Crystal, Symmetry, Case, Functional, Result
AuSrAs, P-6m2, "(0001) plane strained biaxially by +2.4%, remaining dimensions unchanged", TM, average DOS within approximately ±0.2 eV of the Fermi level 0.207 states/eV per atom; avg. Fermi velocity vF 3.737 10⁵ m/s; strain-induced change in total energy 16.69 meV per atom; mean biaxial stress (tension positive) 4.351 GPa
HfSTe, R-3m, -, rev-vdW-DF2, average DOS within approximately ±0.2 eV of the Fermi level 0.256 states/eV per atom
ZrY2O2, I4/mmm, in the unit cell of La2ZrO2, PBEsol+U+SOC, average DOS within approximately ±0.2 eV of the Fermi level 1.064 states/eV per atom
Al2CrNb3B2, P3m1, -, HISS, average DOS within approximately ±0.2 eV of the Fermi level 0.362 states/eV per atom
CoRuMo, Amm2, -, DFT-LDA, average DOS within approximately ±0.2 eV of the Fermi level 1.006 states/eV per atom
GaIn3As4, I4/mmm, at a pressure of 1 GPa, r2SCAN+D3(BJ), average DOS within approximately ±0.2 eV of the Fermi level 0.528 states/eV per atom
Ga2W3Nb3, R32, under biaxial strain of +0.5% in the (11-20) plane, r2SCAN meta-GGA, average DOS within approximately ±0.2 eV of the Fermi level 0.965 states/eV per atom
NiCo2Nb3Si3, P3m1, -, DFT (PBEsol), average DOS within approximately ±0.2 eV of the Fermi level 0.482 states/eV per atom
WGe4C5, R3m, on the lattice of WSi4C5, r2SCAN meta-GGA, average DOS within approximately ±0.2 eV of the Fermi level 0.127 states/eV per atom
PbAlZn4Y4, P4/m, under biaxial strain of -1.6% in the (100) plane, r2SCAN meta-GGA, average DOS within approximately ±0.2 eV of the Fermi level 0.547 states/eV per atom; strain-induced change in total energy 5.429 meV per atom; mean biaxial stress (tension positive) -2.448 GPa
PdCu4Ni2, P-1, -, HSE06 hybrid DFT, average DOS within approximately ±0.2 eV of the Fermi level 0.372 states/eV per atom
InSc4SeS2, P2/m, -, WC, average DOS within approximately ±0.2 eV of the Fermi level 0.497 states/eV per atom
Pd2Ni2Co, I4/mmm, -, r2SCAN meta-GGA, average DOS within approximately ±0.2 eV of the Fermi level 1.090 states/eV per atom; DOS spin polarization near EF -68.71 %; largest local spin magnetic moment μ_spin 2.028 μB
Ir5MoV4, P4/mmm, -, TM, average DOS within approximately ±0.2 eV of the Fermi level 1.001 states/eV per atom
AlYI, P-3m1, -, r2SCAN+D3(BJ), average DOS within approximately ±0.2 eV of the Fermi level 0.336 states/eV per atom
Hf2TaSSe5, Cm, -, r2SCAN+D3(BJ), average DOS within approximately ±0.2 eV of the Fermi level 0.324 states/eV per atom